First-principles data

When rock salt TaC (Fm-3m) (+2% uniaxial deformation along [111], cell otherwise fixed) is calculated with DFT (PBE), the mean distance to the nearest neighbour is 2.254 Å, the shortest distance from Ta to its first shell of neighbours is 2.254 Å and the longest distance from Ta to its first shell of neighbours is 2.254 Å.
We ran DFT (PBEsol) on GaScO3 (R3) (on the lattice of GaAlO3) and found that its mean distance to the nearest neighbour is 1.890 Å and its mean distance from the Sc site to its 6 nearest neighbours is 2.042 Å.